| formula | space group | method | atomic volume [Å³/atom] |
|---|---|---|---|
| CdZn3Se2Te2 | #8 | r²SCAN | 27.1 |